| Formula | Space group | Method | Remark | Bulk over shear modulus | Longitudinal sound speed [km/s] | Transverse sound speed [km/s] | Mean sound speed [km/s] | Debye temperature [K] | Minimum lattice thermal conductivity [W/(m K)] |
|---|---|---|---|---|---|---|---|---|---|
| PdZnIn | I4/mmm, no. 139 | r²SCAN | metallic, and in good metals electrons carry most of the heat | 3.68 | 3.84 | 1.72 | 1.94 | 222 | 0.60 |
| Y₂RhPt₃Ga₄ | P-4m2, no. 115 | r²SCAN | metallic, and in good metals electrons carry most of the heat | 5.97 | 4.08 | 1.51 | 1.71 | 194 | 0.57 |
| SrIr₃Ge₂ | P6/mmm, no. 191 | r²SCAN | metallic, and in good metals electrons carry most of the heat | 1.85 | 4.87 | 2.73 | 3.04 | 347 | 0.85 |
| Ca2W2N5 | C2/m | r²SCAN | metallic, and in good metals electrons carry most of the heat | 2.50 | 5.57 | 2.84 | 3.19 | 389 | 1.1 |
| Sc5Ag4Al | P4/mmm | r²SCAN | metallic, and in good metals electrons carry most of the heat | 2.41 | 4.88 | 2.52 | 2.82 | 310 | 0.75 |
| LaPdPtGa | P-6m2, no. 187 | r²SCAN | metallic, and in good metals electrons carry most of the heat | 3.01 | 3.81 | 1.83 | 2.05 | 223 | 0.55 |
| Li₂VCl₄ | Cmmm, no. 65 | r2SCAN+U | - | 1.56 | 4.45 | 2.62 | 2.90 | 322 | 0.75 |
| Sc₂ZrNi₄Si₄ | Immm, no. 71 | r²SCAN | metallic, and in good metals electrons carry most of the heat | 1.47 | 7.35 | 4.39 | 4.86 | 600 | 1.5 |
| Y₃Ni₇B₂ | P6₃/mmc, no. 194 | r²SCAN | metallic, and in good metals electrons carry most of the heat | 2.01 | 5.75 | 3.14 | 3.50 | 443 | 1.2 |
| Fe₇Ti₅O₁₈ | P1, no. 1 | r2SCAN+U | - | 2.67 | 7.67 | 3.83 | 4.30 | 584 | 1.8 |
| CoPtRuO₆ | P-31c, no. 163 | r2SCAN+U | metallic, and in good metals electrons carry most of the heat | 2.22 | 5.45 | 2.89 | 3.23 | 437 | 1.3 |
| Pd3S4 | Fd-3m | r²SCAN | metallic, and in good metals electrons carry most of the heat | 3.99 | 5.08 | 2.20 | 2.49 | 282 | 0.77 |